DFT results

Nb4IrPd3Si4 (space group Pm) was studied in r²SCAN, where its N(E) within ~0.4 eV of E_F equals 0.489 states/eV per atom. ordered BaIn2Ge0.5Sn1.5 (space group P-4m2) was studied in GGA-PBEsol, where its N(E) within ~0.4 eV of E_F equals 0.370 states/eV per atom. A hafnium atom occupying a titanium lattice site (3-fold site) in Ti2W2C3 (space group R3m) (1 in 8) was studied in HSE, where its N(E) within ~0.4 eV of E_F equals 0.297 states/eV per atom. Within WC, Bi substituting for Si in Mn3Fe2Si3 (space group P63/mcm) (16.7% Bi) is found to have a N(E) within ~0.4 eV of E_F of 0.729 states/eV per atom, a spin polarization near the Fermi level of -35.93 %, a net μ_spin per cell of 23.79 Bohr magnetons and a largest on-site spin moment of 3.405 Bohr magnetons. Ca2Au3Bi (space group P6/mmm) was studied in DFT-LDA (remark: doubtful), where its N(E) within ~0.4 eV of E_F equals 0.372 states/eV per atom. L12 NbIr3 was studied in SCAN, where its N(E) within ~0.4 eV of E_F equals 0.328 states/eV per atom. Within SOGGA, Sn substituting for Cu (site 2 of 2) in Cu3AsS4 (space group Pmn21) (1 in 12) is found to have a N(E) within ~0.4 eV of E_F of 0.426 states/eV per atom. The neutral scandium vacancy in Sc2PdGa3 (space group P63/mmc) (36-atom cell) was studied in r2SCAN+D3(BJ)-ATM, where its N(E) within ~0.4 eV of E_F equals 0.658 states/eV per atom. VSn2NbS8 (space group P2/m) was studied in DFT-LDA, where its N(E) within ~0.4 eV of E_F equals 0.350 states/eV per atom, its spin polarization near the Fermi level equals 45.66 % and its largest on-site spin moment equals 1.325 Bohr magnetons. Within r²SCAN, a zinc atom occupying an aluminum lattice site in AuCu2AlS4 (space group I-42m) (1 in 4) is found to have a N(E) within ~0.4 eV of E_F of 0.604 states/eV per atom. Within OFR2, As substituting for P (6-fold site) in In2PSb (space group P-1) (1 in 9) is found to have a N(E) within ~0.4 eV of E_F of 0.318 states/eV per atom. Within rVV10, a phosphorus atom occupying a selenium lattice site (6-fold site) in Ge2Se3 (space group R-3m) (1 in 21) is found to have a N(E) within ~0.4 eV of E_F of 0.476 states/eV per atom. Y-124 (Ba2YCu4O8) was studied in MS1, where its N(E) within ~0.4 eV of E_F equals 0.207 states/eV per atom. Ti3Ir2Si3 (space group Cmcm) was studied in r2SCAN+SOC, where its N(E) within ~0.4 eV of E_F equals 0.611 states/eV per atom. Within DFT-LDA, CuSbF6 (space group Fm-3m) is found to have a N(E) within ~0.4 eV of E_F of 0.389 states/eV per atom, a spin polarization near the Fermi level of -18.54 % and a largest on-site spin moment of 0.116 Bohr magnetons. CrMo3Fe2 (space group Amm2) was studied in GGA-PBEsol, where its N(E) within ~0.4 eV of E_F equals 0.818 states/eV per atom, its spin polarization near the Fermi level equals -2.72 % and its largest on-site spin moment equals 2.228 Bohr magnetons. Within r²SCAN, a gallium atom occupying an aluminum lattice site in B2 PdAl (1 in 16) is found to have a N(E) within ~0.4 eV of E_F of 0.322 states/eV per atom. The neutral aluminum vacancy in Mg3Pt3Al2 (space group P63/mcm) (32-atom cell) was studied in r²SCAN, where its N(E) within ~0.4 eV of E_F equals 0.377 states/eV per atom. Within TM, a neutral silver-on-nickel antisite defect (next to 6 Te) in Ni2AgTe3 (space group P-3m1) (36-atom cell) is found to have a N(E) within ~0.4 eV of E_F of 0.343 states/eV per atom. Within DFT-LDA, Ag4Al5 (space group C2/m) is found to have a N(E) within ~0.4 eV of E_F of 0.336 states/eV per atom. The neutral indium vacancy (site 2 of 8) in In8N5P3 (space group Pm) (32-atom cell) was studied in WC (remark: doubtful: a label or description may not fit the structure that was computed), where its N(E) within ~0.4 eV of E_F equals 0.154 states/eV per atom. Within AM05, Sc substituting for Zr in ZrRhGa (space group P-62m) (11.1% Sc) (remark: doubtful: the cells may differ in a second way, such as a distortion that only some of them made, so their differences needn't come from the stated change) is found to have a N(E) within ~0.4 eV of E_F of 0.578 states/eV per atom. Within HSE, a zinc atom occupying an indium lattice site in Mg3Au2In (space group Pmc21) (1 in 4) is found to have a N(E) within ~0.4 eV of E_F of 0.251 states/eV per atom. A niobium atom occupying a tungsten lattice site (site 1 of 5) in ordered WGe0.2Si1.8 (space group I4mm) (10% Nb) was studied in GGA-PBEsol, where its N(E) within ~0.4 eV of E_F equals 0.185 states/eV per atom. A neutral arsenic-on-selenium antisite defect (site 2 of 3) in Y6AsSe5 (space group C2/m) (36-atom cell) was studied in r²SCAN, where its N(E) within ~0.4 eV of E_F equals 0.420 states/eV per atom. Within vdW-DF3-opt1, Ti2CoAl2 (space group I4mm) is found to have a N(E) within ~0.4 eV of E_F of 0.825 states/eV per atom. Within AM05, Mn2Co3PtNi2 (space group Cmmm) is found to have a N(E) within ~0.4 eV of E_F of 1.525 states/eV per atom, a spin polarization near the Fermi level of -12.03 % and a largest on-site spin moment of 3.050 Bohr magnetons. Sn3Te4 (space group R-3m) was studied in vdW-DF2, where its N(E) within ~0.4 eV of E_F equals 0.698 states/eV per atom. Within HSE06+D3(BJ), TiMoS3Te (space group P3m1) is found to have a N(E) within ~0.4 eV of E_F of 0.236 states/eV per atom. Within HSE, a ruthenium atom occupying a cobalt lattice site in RhCoAl2 (space group Fm-3m) (1 in 8) is found to have a N(E) within ~0.4 eV of E_F of 0.173 states/eV per atom. Within HSE, Ti4Fe2As3 (space group Amm2) is found to have a N(E) within ~0.4 eV of E_F of 0.368 states/eV per atom, a spin polarization near the Fermi level of -15.19 % and a largest on-site spin moment of 2.823 Bohr magnetons. Within r²SCAN, a zinc atom occupying a palladium lattice site (site 4 of 4) in RhPt4Pd7 (space group P-3m1) (3.57% Zn) is found to have a N(E) within ~0.4 eV of E_F of 1.521 states/eV per atom.